Computed values

With r2SCAN+rVV10, we obtain for Cmc21 SrBi2Ta2O9(110) on Fm-3m SrF2(110) a work of separation (WoS) of 1.09 J/m², a minimum atom–atom distance between film and substrate of 2.07 angstrom and a dipole potential step across the interface of 1.54 eV.
With r2SCAN+rVV10, we obtain for a rhombohedral barium hexafluorostannate (01-12)/cubic titanium cobalt antimonide (110) stack a work of separation (WoS) of 1.56 J/m², a minimum atom–atom distance between film and substrate of 1.92 angstrom and a dipole potential step across the interface of 0.252 eV.
With r2SCAN+rVV10, we obtain for a trigonal erbium oxyselenide (0001)/cubic indium phosphide (110) stack a work of separation (WoS) of 0.438 J/m², a minimum atom–atom distance between film and substrate of 2.22 angstrom and a dipole potential step across the interface of -0.454 eV.
With r2SCAN+rVV10, we obtain for an orthorhombic zinc silicon nitride (100)/orthorhombic dicalcium silicate (110) stack a work of separation (WoS) of 1.44 J/m², a minimum atom–atom distance between film and substrate of 1.66 angstrom and a dipole potential step across the interface of 4.55 eV.
With r2SCAN+rVV10, we obtain for C2/c VS4(11-1) on R-3m Cs2O(0001) a work of separation (WoS) of 0.309 J/m², a minimum atom–atom distance between film and substrate of 3.36 angstrom and a dipole potential step across the interface of 2.22 eV.
With r2SCAN+rVV10, we obtain for a cubic FeCo(110)/fcc silver(110) stack a work of separation (WoS) of 2.83 J/m², a minimum atom–atom distance between film and substrate of 2.62 angstrom and a junction contact potential of 0.746 eV.
Calculations on a β-Mo2N(001)/trirutile magnesium tantalate (100) stack with r2SCAN+rVV10 (remark: this method failed a lab check: work of separation) yield a work of separation (WoS) of 1.37 J/m².
Calculations on a hexagonal NdGa2(10-12)/cubic tantalum nitride (100) stack with r2SCAN+rVV10 yield a work of separation (WoS) of 1.84 J/m², a minimum atom–atom distance between film and substrate of 2.16 angstrom and a junction contact potential of 0.968 eV.